Calculated properties

- AgNpO2(SeO3) (P-1): r²SCAN+U average Bader volume per Ag atom 18.4 Å^3, average Bader volume per Np atom 15.6 Å^3, average Bader volume per Se atom 15.7 Å^3, average Bader volume per O atom 13.9 Å^3
- Mn2CrTe4 (No. 74): r²SCAN+rVV10 average Bader volume per Mn atom 13.1 Å^3, average Bader volume per Cr atom 13.0 Å^3, average Bader volume per Te atom 34.9 Å^3
- Ca3In2Si3O12 garnet: r2SCAN average Bader volume per Ca atom 11.4 Å^3, average Bader volume per In atom 11.1 Å^3, average Bader volume per Si atom 2.9 Å^3, average Bader volume per O atom 14.1 Å^3
- C5H6N2 (No. 19): r²SCAN+rVV10 average Bader volume per C atom 9.9 Å^3, average Bader volume per H atom 5.1 Å^3, average Bader volume per N atom 15.9 Å^3
- Sc6ZnP2S3 (No. 12): r2SCAN average Bader volume per Sc atom 10.9 Å^3, average Bader volume per Zn atom 26.4 Å^3, average Bader volume per P atom 27.0 Å^3, average Bader volume per S atom 25.2 Å^3
- Bi4Ti3O12 (No. 12): r2SCAN average Bader volume per Bi atom 18.2 Å^3, average Bader volume per Ti atom 6.9 Å^3, average Bader volume per O atom 12.7 Å^3
- Ba2CeGaS5 (No. 36): r²SCAN+rVV10 average Bader volume per Ba atom 26.1 Å^3, average Bader volume per Ce atom 20.2 Å^3, average Bader volume per Ga atom 13.1 Å^3, average Bader volume per S atom 31.3 Å^3
- Cu2MgSnTe4 (No. 82): r²SCAN+rVV10 average Bader volume per Cu atom 17.1 Å^3, average Bader volume per Mg atom 7.6 Å^3, average Bader volume per Sn atom 26.6 Å^3, average Bader volume per Te atom 41.9 Å^3